DFT results

[DFT (PBEsol)] TiPN3 (space group Amm2, orthorhombic): VRH shear modulus G = 58.66 GPa, Young's modulus (Voigt–Reuss–Hill average) = 159.1 GPa, Poisson's ratio (Voigt–Reuss–Hill average) = 0.356, polycrystalline longitudinal sound velocity = 9.124 km s⁻¹, vt (polycrystal) = 4.314 km s⁻¹
[PET-MAD-S 1.6 (machine-learned potential)] sodium yttrium sulfide (space group R-3m, rhombohedral): VRH shear modulus G = 34.10 GPa, Young's modulus (Voigt–Reuss–Hill average) = 83.11 GPa, C11 = 113.3 GPa, C12 = 27.24 GPa, C13 = 24.11 GPa, C33 = 74.59 GPa
[DFT (PBEsol)] Ga2PAs (space group P3m1), on the lattice of In2PAs (remark: doubtful): VRH shear modulus G = 31.54 GPa, Young's modulus (Voigt–Reuss–Hill average) = 62.82 GPa, C11 = 64.19 GPa, C12 = 2.02 GPa, C13 = -4.59 GPa, C33 = 72.84 GPa
[rigid-ion Morse (force field)] SrAl2SnO6 (space group P4/mmm, tetragonal): VRH shear modulus G = 72.53 GPa, Young's modulus (Voigt–Reuss–Hill average) = 193.7 GPa, C11 = 238.9 GPa, C12 = 206.4 GPa, C13 = 137.7 GPa, C33 = 320.4 GPa